Simulation summary

formula	symmetry	functional	E_f [eV per atom]	experiment
rhombohedral CaCN2	R-3m, no. 166	r²SCAN+rVV10	-1.1	formation enthalpy = -83.8 kcal/mol (298 K)